Simulation summary

Crystal & Space group & Theory & net magnetic moment μ [μB per atom] \\
\hline
rhombohedral Sn4PdCo2 & R-3m, #166 & PBEsol & 0.0 \\